Simulation summary

Within GGA-PBEsol, a Bi-on-Hg substitution (Bi_Hg) (next to 4 S) in Hg4S3Te in P-4m2 (with 12.5% bismuth) is found to have a lattice constant a of 4.407 Å, a lattice constant c of 11.92 Å, a mean distance from the doped site to its 4 nearest neighbours of 2.719 Å and a change in volume per atom of 4.660 %.

A N-on-P substitution (N_P) (next to 2 Al and 2 Ga) in AlAsGa2P2 in Imm2 (1 out of 10) was studied in GGA-PBE, where its lattice constant a equals 3.893 Å, its lattice constant b equals 3.899 Å, its lattice constant c equals 16.52 Å, its mean distance from the doped site to its 4 nearest neighbours equals 2.042 Å and its change in volume per atom equals -3.888 %.